Compound & Space group & Case & Theory & Result \\
\hline
orthorhombic AlVO4(110) surface & Cmcm & thickness t = 13.6 Å & r²SCAN-L & calculated energy gap 1.33 eV \\
Ti3Mo2Pt & P4/mmm & neutral Ti vacancy (next to 4 Mo, 4 Pt and 6 Ti), 24-atom cell & DFT (r2SCAN) & mean outward displacement of first-shell atoms from the defect site -0.033 Å; largest displacement of a host atom 0.106 Å \\
monoclinic Ba2Zn2PAsO(010) surface & Cm & thickness t = 6.1 Å & SevenNet-l3i5 (machine-learned potential) & surface energy per unit area 0.55 J/m² \\
Ta4Nb5 & I4/mmm & (100) surface, 19.7 Å film & MACE-MPA-0 (machine-learned potential) & surface energy per unit area 2.47 J/m² \\
rhombohedral BiFeO3 & R3c & P_Fe, site fraction 1/6 & DFT (r2SCAN) & a 5.596 Å; cell parameter along the c axis 13.68 Å; mean dopant–neighbour distance over the 6 closest atoms 1.745 Å; relative change in volume per atom -0.697 % \\
rhombohedral Ag2Cu2Al3 & R3m & neutral V_Cu (next to 6 Al and 6 Cu), 28-atom supercell & DFT (r2SCAN) & mean outward displacement of first-shell atoms from the defect site -0.019 Å; largest displacement of a host atom 0.068 Å \\
tetragonal Hf2TiNbN4 & I-4m2 & - & MACE-MPA-0 (machine-learned potential) & elastic stiffness constant C44 83.49 GPa; isotropic Poisson ratio (VRH) 0.319; longitudinal acoustic velocity (polycrystalline average) 6.433 km/s; transverse acoustic velocity vT in polycrystalline form 3.316 km/s; Debye temperature from elastic constants 496.3 K \\
tetragonal Cs3MnF7 & P4/mbm & Sr_Cs (10-fold site), site fraction 1/12 & DFT (r2SCAN) & calculated widest gap in the density of states around EF 2.298 eV; calculated electronic gap between occupied and empty levels 0.054 eV \\